Simulation summary

With r2SCAN, we obtain for monoclinic Cl2 O5 Zr3 (C2/m) a net magnetic moment of 0.00 μB/atom.